GaAlSb2 [P3m1] by GGA-PBE → mean atomic volume 30.1 Å^3/atom
LaCl3, sheet by revPBE → ionization potential (IP) 8.20 eV
TaWMoN$_3$ [P$\bar{6}$m2, #187] by PET-OMAD-S (machine-learned potential) (remark: without LO-TO splitting) → highest-frequency Γ mode without LO–TO splitting 548 1/cm
NaNiNO4 [Pnma] by PBE+U → mean atomic volume 13.0 Å^3/atom